Calculated properties

According to r²SCAN+rVV10, Rb5HfS4 (space group Pmmn) has an E_coh with spin-orbit coupling of 3.65 eV per atom.